Compound & Symmetry & System & Method & Result \\
\hline
GaAlB3N5 & R3m & +1.5% biaxial strain in the (0001) plane & r²SCAN & cell parameter a 2.849 angstrom; cell parameter along the c axis 34.39 angstrom; density ρ 4.105 g/cm3; mean NN distance 1.627 angstrom; shortest Al–X distance (X in the first shell) 1.800 angstrom; d_max from Al to its first coordination shell 1.874 angstrom \\
wurtzite GaP & P63mc & -1.5% biaxial strain in the (11-20) plane & LDA & energy relative to the unstrained structure 5.538 meV/atom; half-trace of the in-plane stress tensor (compression negative) -2.947 GPa \\